DFT results

Q: What does DFT (PBEsol) give for a Ti4ZrN5(001) slab (space group Immm) (15.2 Å slab)?
A: The surface energy per unit area is 2.95 J/m².

Task: estimate the DFT (PBE) result for the (10-11) surface of Ti3O2 (space group R-3c) (4.2 Å film).
Answer: calculated band gap Eg 0.00 eV

Q: What does DFT (PBE) give for a CrSi(11-20) slab (space group P6_3/mmc) (4.2 Å slab) (remark: doubtful)?
A: The density of states within about 0.2 eV of the Fermi energy is 0.377 states/eV per atom and the spin polarization around the Fermi energy is 7.07 %.

Q: What does DFT (PBE) give for tin substituting for arsenic (Sn_As) (site 1 of 3) in Al5PAs3Sb (space group R3m) (substituted fraction x = 1/12)?
A: The calculated largest Eg near the Fermi energy is 0.442 eV and the calculated gap between the highest occupied and lowest unoccupied levels is 0.000 eV.

Task: estimate the PBE+U result for a TiHfSr2O6(100) slab (space group I4/m) (8.5 Å slab).
Answer: CBM depth below vacuum 2.58 eV

Task: estimate the LAK result for TaNbWP3 (space group P3m1).
Answer: density of states within about 0.4 eV of the Fermi energy 0.323 states/eV per atom

Q: What does PBE0@PBE give for a neutral hydrogen interstitial (H_i) in YLiNCl (space group R3m) (28-atom supercell)?
A: The calculated largest Eg near the Fermi energy is 3.834 eV, the calculated gap between the highest occupied and lowest unoccupied levels is 1.530 eV, the net magnetic moment of the simulation cell (spin only) is 1 μ_B and the largest local spin magnetic moment μ_spin is 0.106 μ_B.

Q: What does DFT (PBE) give for Al6Ga2P7N (space group Cm)?
A: The effective mass of electrons is 0.19 m_e.

Q: What does DFT (PBE) give for P substituting for Ge in Sn5Ge3 (space group P-43m) (1 in 12)?
A: The density of states within about 0.4 eV of the Fermi energy is 0.132 states/eV per atom.

Task: estimate the HSE06@PBE result for a zinc-blende SnC(110) slab (space group F-43m) (hydrogen-terminated film, 7.1 Å thick).
Answer: CBM depth below vacuum 2.11 eV

Task: estimate the PBE+U result for Zn2Ga2InAlO8 (space group C2/m).
Answer: isotropic shear modulus μ (Hill approximation) 76.31 GPa, E_Hill 197.4 GPa, highest zone-center phonon frequency of the computed cell 646.9 1/cm, mixing energy relative to InGaZnO4 and AlGaZnO4 in the Imma structure 15.51 meV per atom, Voigt-Reuss-Hill Poisson ratio ν_VRH 0.294 and longitudinal sound velocity vl (polycrystalline) 6.743 km s⁻¹

Task: estimate the DFT (PBE) result for ZnSnO3 (space group C2/m).
Answer: isotropic shear modulus μ (Hill approximation) 33.20 GPa, E_Hill 86.51 GPa, Voigt-Reuss-Hill Poisson ratio ν_VRH 0.303, longitudinal sound velocity vl (polycrystalline) 4.649 km s⁻¹ and speed of sound (shear waves, polycrystal) 2.473 km s⁻¹

Task: estimate the DFT (PBE) result for a neutral O interstitial in SrMg2 (space group P63/mmc) (36-atom cell).
Answer: density of states within about 0.4 eV of the Fermi energy 0.649 states/eV per atom

Task: estimate the DFT (PBEsol) result for ZrCu5 (space group F-43m).
Answer: density of states within about 0.4 eV of the Fermi energy 0.459 states/eV per atom

Task: estimate the r2SCAN meta-GGA result for arsenic substituting for silicon (As_Si) in Ta2Si (space group I4/mcm) (doped with 12.5% arsenic).
Answer: cell parameter a 6.163 angstrom, cell length c 5.082 angstrom, average nearest-neighbor distance at the 10-coordinate dopant site 2.644 angstrom and per-atom volume change ΔV/V0 0.487 %

Q: What does LAK give for tungsten substituting for titanium (W_Ti) (6-fold site) in Ti2TaC2Si (space group P-6m2) (doped with 25% tungsten)?
A: The density of states within about 0.4 eV of the Fermi energy is 0.377 states/eV per atom.

Q: What does HSE06 hybrid DFT give for a rock-salt CdS(110) slab (space group Fm-3m) (13.3 Å slab)?
A: The calculated Eg^dir is 0.845 eV.
Experimentally, bulk CdS (wurtzite, P63mc) has a band gap of 2.42 eV (at Γ).

Q: What does DFT (PBE) give for a HgSe(10-10) slab (space group P3_221) (12.4 Å slab)?
A: The ⟨dNN⟩ is 2.501 angstrom, the film thickness (nucleus to nucleus) is 13.75 angstrom and the shortest interatomic distance d_min is 2.486 angstrom.

Task: estimate the r2SCAN meta-GGA result for zinc substituting for gallium (Zn_Ga) in GaAl3As3Bi (space group R3m) (substituted fraction x = 1/4).
Answer: substitution energy E_sub 0.09 eV

Q: What does DFT-LDA give for Al3Ga3InP7 (space group Cm) (remark: doubtful: it includes the strain energy of another functional's geometry)?
A: The formation enthalpy is -0.45 eV/atom.

Task: estimate the optB86b-vdW result for a CoPtFeMn(110) slab (space group P4mm) (8.0 Å slab).
Answer: magnetic moment per atom 2.13 μ_B/atom

Q: What does MACE-MPA-0+D3(BJ) (machine-learned potential) give for Cd2SSe (space group Cm)?
A: The formation enthalpy is -0.63 eV/atom.

Q: What does PET-MAD-S 1.6 (machine-learned potential) give for a neutral vacancy on the nitrogen sublattice (V_N) in Cu2NF (space group P-4m2) (pure-element reservoirs, 32-atom supercell)?
A: The formation energy E_f is -1.93 eV.

Task: estimate the LAK result for a CdPbSeTe(11-20) slab (space group R3m) (8.5 Å slab).
Answer: CBM depth below vacuum 3.56 eV

Q: What does DFT (PBE) give for a neutral manganese-on-gallium antisite defect (Mn_Ga) (next to 4 Mn and 8 V) in Ga2Mn3V3N2 (space group P-4m2) (pure-element reservoirs, 40-atom supercell)?
A: The formation energy E_f is 0.73 eV.

Task: estimate the r2SCAN meta-GGA result for a 2D sheet of W2Se3Te (remark: doubtful).
Answer: valence band maximum below the vacuum level 4.94 eV

Task: estimate the PBE+D3(BJ) result for SnNbTi2S8 (space group P-1).
Answer: mean interatomic distance between niobium and its 6 nearest neighbouring atoms 2.463 angstrom

Task: estimate the r2SCAN meta-GGA result for a neutral gallium-on-phosphorus antisite defect (Ga_P) (site 3 of 6) in Ga5BP6 (space group P3m1) (36-atom supercell).
Answer: average outward displacement of the defect's nearest neighbors 0.049 angstrom and maximum host-atom displacement 0.084 angstrom

Task: estimate the HSE06@PBE result for a 3C-SiC(110) slab (hydrogen-terminated film, 9.3 Å thick).
Answer: CBM depth below vacuum 2.71 eV

Q: What does SevenNet-l3i5 (machine-learned potential) give for phosphorus substituting for nitrogen (P_N) (site 2 of 2) in NbTa5N3 (space group Cm) (substituted fraction x = 1/9)?
A: The substitution energy E_sub is 2.03 eV.

Q: What does PBE0@PBE give for a 2D sheet of In2SeS (space group Cm) (1-layer)?
A: The calculated band gap Eg is 3.14 eV.

Q: What does HSE06 hybrid DFT give for a 2D sheet of Hf4SeS3Te4 (remark: doubtful: it includes the strain energy of another functional's geometry)?
A: The mixing enthalpy ΔH_mix with respect to HfSeTe and HfSTe in the same 2D structure is -2.482 meV per atom.